Calculated properties

SiO2 glass of ordinary density modelled by the bond-switching method, one NO molecule, at one cell's bottleneck, in a ring of 7 Si and 7 O atoms, centred 2.3 Å from the nearest atom of the undisturbed glass, closest contact N to O 2.52 Å, at the transition state by r2SCAN+rVV10 (remark: the glass is a bond-switching model; the search can miss sites where the gas takes an electron or reacts) -> Bader charge q_mol of the molecule -0.06 e, proportion of the isolated molecule's spin that remains localised on it 0.97, intramolecular bond length 1.170 Å, Δr_max of the host atoms 0.26 Å, E_strain (glass) 0.31 eV
am-Ga2O3, O atom (neighbours Ga at 1.77 Å (which has 4 O), Ga at 1.78 Å (4 O); 1.89 Å from the defect) at an O vacancy (charge +2; the missing O was bonded to 3 Ga; nearest metals Ga at 2.4 Å, Ga at 2.7 Å, Ga at 2.8 Å, Ga at 3.0 Å and Ga at 3.0 Å) by LAK ΔSCF on r2SCAN geometries (remark: not checked against measurements; a learned potential made the glass; without the cell's charged background, about 0.2 eV higher per unit of positive charge) -> O 1s core-level shift (CLS) from the mean O binding energy in the pristine film -1.13 eV
Al(C2H5)2(dmap) adsorbed on Al/Cu-terminated θ-CuAl2(101), dmap: 1-dimethylamino-2-propoxide by r2SCAN+rVV10//rev-vdW-DF2 (remark: the same calculation in rev-vdW-DF2 missed its lab check) -> surface binding energy of the adsorbate, E_b (negative if bound) -1.78 eV, E_form (ref. Al(s), CH4(g), H2O(g), NH3(g), H2(g)) 4.80 eV
4H-SiC (P63mc), Mg on Si's site next to P on C's site, 4H polytype, charge +2, spin 3/2, on the quasi-cubic site of C and the quasi-cubic site of Si, about C3v symmetry, nucleus: C with 3 Si at 1.85 to 1.89 Å and 1 Mg at 2.09 Å, with the most spin, mean of 3 alike by PBEsol on HSE06 geometries -> ¹³C Fermi contact term a 10.2 MHz, dipolar ¹³C hyperfine coupling constant T (A∥ = a_iso + 2T) 11.5 MHz, Voronoi spin population of the atom 0.394 electrons
interstitial oxygen impurity just beneath the (10-11) face of ruthenium, O coverage of 1.5 atoms/nm², most favorable site at most 2.15 Å beneath the surface by rev-vdW-DF2 -> height h of O above the top atoms of the bare surface -0.67 Å, d_min(O–Ru) 1.91 Å, Bader charge on O -0.92 e
a-In–Ga–Zn–O with cation ratio In:Ga:Zn = 1:1:2, In atom (bonded to 5 O; 3.81 Å from the defect) at an O vacancy (charge +2; the missing O was bonded to 1 Ga and 3 Zn; nearest metals Zn at 2.1 Å, Zn at 2.3 Å, Ga at 2.9 Å, Zn at 2.9 Å and Zn at 3.4 Å) by HSE06 on r2SCAN geometries (remark: such values missed their lab check, which had only other elements; a learned potential made the glass) -> ¹¹⁵In quadrupole coupling C_Q (eQV_zz/h) 209 MHz
amorphous In-Ga-Zn oxide (In:Ga:Zn = 2:3:1), In atom (bonded to 5 O and 1 H; to 6 O without the defect; 2.14 Å from the defect) at an O vacancy holding two H (charge 0; as two H on metals; the missing O was bonded to 2 In and 2 Ga; nearest metals Ga at 2.2 Å, In at 2.3 Å, In at 2.4 Å, Ga at 2.5 Å and In at 3.4 Å) by LAK on r2SCAN geometries (remark: such values missed their lab check, which had only other elements; a learned potential made the glass) -> ¹¹⁵In quadrupole coupling C_Q (eQV_zz/h) 158 MHz
GaAlAs2 (P-4m2) with Be on 12.5% of the Al sites (1.4×10²¹ cm⁻³), ordered alloy, periodic array of neutral dopants, at the undoped r2SCAN lattice, no spin-orbit coupling by r²SCAN (remark: the same calculation in HSE06 missed its lab check) -> optical (conductivity) effective mass of holes in the c direction (undoped host, RBA, same carrier density) 0.510 m_0, optical mass for E ⊥ c in the rigid-band model of the undoped crystal at matched hole density 0.510 m_0
an extra Nb atom in hydrogenated amorphous silicon carbonitride (SiCN:H) with 39% H, charge 0, mean over cells by PBEsol on r2SCAN geometries (remark: not checked against measurements; the glass is a bond-switching model; a saddle is unconfirmed; a lower path may be missing) -> effective migration barrier over 10 Å, measured from the lowest site 3.98 eV
interstitial H in the SiO2/Si(001) interface region, 0.5 Å into the Si from interface 1, bonded to 1 O at charge +1, bonded to 1 Si at charge -1, Fermi level at the VBM of Si, against H2 molecules by HISS (remark: one site in one model; not checked against measurements) -> ΔH_f (q = 0) 1.35 eV
amorphous InGaZnO4 bearing 6.9 OH groups per square nanometer, surface O atom (bonded to Zn and Ga, and to Al of the adsorbate; 1.0 Å below the adsorbate-free surface's top heavy atom) beside the adsorbed product of the step O-H* + O-AlMe(OiPr)* → (O)2Al(OiPr)* + CH4 (earlier: AlMe2(OiPr) monomer binds at O-H and loses Me as CH4), adsorbed at a surface density of 0.86 × 10¹⁴ per cm² by r2SCAN on r2SCAN+rVV10 geometries (remark: one small patch, and a learned potential made the glass; the surface is metastable, as it has a lower form; the product may have lower forms) -> initial-state Bader charge of O (no core hole) -1.43 e, Q_Bader of O (final state, incl. core-hole charge) -0.83 e
Si(110) surface with each topmost Si atom bonded to one H atom, etch step (*Si)(*SiH)2Si(NH2) + H2O(g) → (*Si)(*SiH)Si(NH2)(OH) + *SiH2 (H2O breaking the Si-Si chain bond), cell area 1.25 nm² by r2SCAN+rVV10 -> Si-O distance at the transition state (a bond that the reaction forms) 1.88 Å, Si-H distance at the transition state (a bond that the reaction forms) 1.70 Å, scissile O–H bond length in the transition structure 1.39 Å, scissile Si–Si bond length in the transition-state geometry 2.73 Å, TS imaginary frequency (lower bound) 978 cm-1